Computed values

harmonic transition-state theory on optB88-vdW//rev-vdW-DF2 run on Al(N(CH3)2)2(Me-amd)(ad) → Al(N(CH3)2)(Me-amd)(ad) + N(CH3)2(ad) (RhAl(110) slab, Al/Rh termination), Me-amd: N,N'-dimethylacetamidinate (remark: the same calculation in rev-vdW-DF2 missed its lab check on barriers; the barrier may be far too high, as the path may not begin at the reactant's lowest pose) finished: log10 of the forward rate constant in s⁻¹ (200 °C) = 4.4, log10 of the forward rate constant in s⁻¹ (300 °C) = 6.1, log10 of the forward rate constant in s⁻¹ (400 °C) = 7.3, log10 of the backward rate constant in s⁻¹ (300 °C, per site at unit coverages) = 1.7, log10 of the reaction probability per collision from the gas (300 °C) = 0.0
TASK run on O vacancy with added H near the interface of SiO2 on Si(001) (model 2), 0.8 Å on the silicon side of interface no. 1 (remark: one site in one model; the passivant doesn't stay bonded at the defect; includes a wider rearrangement of the stack; the same calculation in HSE06 missed its lab check) finished: transition level above valence band of Si (+1/0) = 0.13 eV, transition level above valence band of Si (0/-1) = 0.76 eV
r²SCAN run on alpha-Al2O3 [R-3c], C_{Al}-C_{Al}, charge +2, Ci symmetry, local vibrational mode: the 2nd highest of 6, shared by the defect's C and C finished: share of the mode's kinetic energy (on one of the defect's two C) = 0.37, share of the mode's kinetic energy (on the other of the defect's two C) = 0.36, share of the mode's kinetic energy (on an O 1.27 Å from the defect's C, the higher in share of 2 such) = 0.11, share of the mode's kinetic energy (on an O 1.27 Å from the defect's C, the lower in share of 2 such) = 0.11, angle of the motion from the c axis (for one of the defect's two C) = 87 degrees
HSE06 on r2SCAN geometries run on amorphous In-Ga-Zn oxide (In:Ga:Zn = 1:2:1), Zn atom (bonded to 4 O; 3.98 Å from the defect) at interstitial H (charge +1; as a hydroxyl; nearest metals In at 2.7 Å, Ga at 2.9 Å, In at 2.9 Å, Ga at 3.2 Å and Ga at 3.3 Å) (remark: such values missed their lab check; a learned potential made the glass; includes a lasting rearrangement of the glass; the sign means little, as η is near 1) finished: quadrupole coupling C_Q of ⁶⁷Zn = 13.3 MHz